DFT results

## 70.5SiO₂·15.6B₂O₃·13.9GeO₂ glass
r2SCAN with HSE06's shift results
remark: a learned potential made the glass
calculated Tauc optical gap: 6.61 eV
n at 633 nm: 1.487

## 67.8TiO₂·9.3Bi₂O₃·23TeO₂ glass
r2SCAN with HSE06's shift results
remark: a learned potential made the glass
calculated Tauc optical gap: 3.59 eV
n at 633 nm: 2.338

## amorphous Zn70Ge24In6 oxide
r2SCAN results
remark: a learned potential made the glass
static dielectric constant: 11.6

## Sb₄₁Se₂₃S₃₆ glass
r2SCAN with HSE06's shift results
remark: a learned potential made the glass; this method failed a lab check: Tauc gap, between like materials
calculated Tauc optical gap: 1.59 eV

## 65.9SiO₂·15.6Al₂O₃·18.5ZnO glass
r2SCAN+rVV10 results
remark: a learned potential made the glass
volumetric mass density: 2.852 g/cm3
modulus of elasticity: 83.8 GPa
avg. CN of cations: 4.05
mean bond length: 1.730 Å
energy of formation: -2.84 eV per atom

## Si₁₇C₃₃H₅₀ glass (at.%, ρ = 2.087 g/cm³)
r2SCAN+rVV10 results
remark: a learned potential made the glass
modulus of elasticity: 121 GPa
mean bond length: 1.806 Å
energy of formation: -0.0183 eV per atom
p: 9.7 GPa

## Sb₅₂Te₉S₃₉ glass
r2SCAN with HSE06's shift results
remark: a learned potential made the glass; this method failed a lab check: Tauc gap, between like materials
calculated Tauc optical gap: 0.691 eV

## La₀.₅Sc₀.₅O₁.₂₈₆N₀.₁₄₃ glass
r2SCAN results
remark: a learned potential made the glass
static dielectric constant: 26.5

## Ge₂₆Te₂₄S₅₀ glass
r2SCAN with HSE06's shift results
remark: a learned potential made the glass; this method failed a lab check: Tauc gap, between like materials
calculated Tauc optical gap: 1.30 eV

## 94SiO₂·6TiO₂ glass
r2SCAN results
remark: a learned potential made the glass
ΔEf: -2.93 eV per atom

## amorphous Zr50Ti42La8 oxide
r2SCAN+rVV10 results
remark: a learned potential made the glass
volumetric mass density: 5.001 g/cm3
modulus of elasticity: 125 GPa
avg. CN of cations: 6.28
mean bond length: 2.106 Å
energy of formation: -3.54 eV per atom

## (In₂O₃)₀.₅₈(Ga₂O₃)₀.₄₂ glass
r2SCAN with HSE06's shift results
remark: a learned potential made the glass
n at 633 nm: 2.035

## 82.4SiO₂·17.6Al₂O₃ glass
r2SCAN with HSE06's shift results
remark: a learned potential made the glass
calculated Tauc optical gap: 6.64 eV
n at 633 nm: 1.517

## 49.1Al₂O₃·32.7Y₂O₃·18.2SiO₂ glass
a learned potential results
volumetric mass density: 3.808 g/cm3
number density: 78.82 atoms/nm³
cation coordination number (average): 5.145

## amorphous Fe53B30Co17
r2SCAN results
remark: a learned potential made the glass
volumetric mass density: 7.348 g/cm3
⟨CN⟩: 12.1
mean bond length: 2.405 Å
energy of formation: -0.0296 eV per atom

## 50TiO₂·40PbO·10BaO glass
r2SCAN+rVV10 results
remark: a learned potential made the glass
volumetric mass density: 6.143 g/cm3
modulus of elasticity: 56.0 GPa
avg. CN of cations: 5.40
mean bond length: 2.246 Å
energy of formation: -2.68 eV per atom

## Si₀.₈₈Zr₀.₁₂O₀.₈₇₈N₀.₇₄₈ glass
r2SCAN results
remark: a learned potential made the glass
static dielectric constant: 8.39

## Si₀.₇₉B₀.₂₁O₀.₈₅₁N₀.₆₉₆ glass
r2SCAN with HSE06's shift results
remark: a learned potential made the glass
calculated Tauc optical gap: 5.35 eV
n at 633 nm: 1.717

## Hf₀.₆₅Sc₀.₃₅O₀.₇₃N₀.₇₃ glass
r2SCAN with HSE06's shift results
remark: a learned potential made the glass
calculated Tauc optical gap: 3.25 eV
n at 633 nm: 2.474

## amorphous Si68K26Mg6 oxide
r2SCAN results
remark: a learned potential made the glass
static dielectric constant: 5.64

## amorphous C85H15 at 2.180 g/cm³
r2SCAN+rVV10 results
remark: a learned potential made the glass
modulus of elasticity: 251 GPa
⟨CN⟩: 3.20
mean bond length: 1.448 Å
energy of formation: 0.421 eV per atom
p: 3.2 GPa

## In₁₀Sb₃₀Te₁₀Se₅₀ glass
r2SCAN with HSE06's shift results
remark: a learned potential made the glass; this method failed a lab check: Tauc gap, between like materials
calculated Tauc optical gap: 1.20 eV

## Si₀.₅₉Y₀.₃Al₀.₁₁O₀.₅₆₈N₀.₈₁₈ glass
r2SCAN results
remark: a learned potential made the glass
static dielectric constant: 11.8

## 66.7SiO₂·27.3B₂O₃·6P₂O₅ glass
r2SCAN results
remark: a learned potential made the glass
static dielectric constant: 3.72

## amorphous Ta58Bi42 oxide
r2SCAN+rVV10 results
remark: a learned potential made the glass
volumetric mass density: 8.182 g/cm3
modulus of elasticity: 68.1 GPa
avg. CN of cations: 5.74
mean bond length: 2.124 Å
energy of formation: -2.47 eV per atom

## Ge₂₇As₄₁Te₂₀S₁₂ glass
r2SCAN with HSE06's shift results
remark: a learned potential made the glass; this method failed a lab check: Tauc gap, between like materials
calculated Tauc optical gap: 0.741 eV

## Co₇₉Ta₁₁Fe₁₀ glass
r2SCAN results
remark: a learned potential made the glass
volumetric mass density: 10.16 g/cm3
⟨CN⟩: 12.5
mean bond length: 2.563 Å
energy of formation: 0.0673 eV per atom

## Si₀.₅₉Al₀.₃₅Y₀.₀₆O₁.₀₉₃N₀.₄₆₈ glass
r2SCAN results
remark: a learned potential made the glass
static dielectric constant: 7.55

## 52.6PbO·42.1BaO·5.3Bi₂O₃ glass
r2SCAN results
remark: a learned potential made the glass
static dielectric constant: 15.6

## 35.1B₂O₃·64.9SiO₂ glass
r2SCAN with HSE06's shift results
remark: a learned potential made the glass
calculated Tauc optical gap: 8.07 eV
n at 633 nm: 1.477

## Si₈As₂₇Se₁₇S₄₈ glass
r2SCAN with HSE06's shift results
remark: a learned potential made the glass; this method failed a lab check: Tauc gap, between like materials
calculated Tauc optical gap: 2.16 eV

## amorphous Al35Ta35La20Si10 oxide
r2SCAN results
remark: a learned potential made the glass
calculated bandgap with tail states: 3.90 eV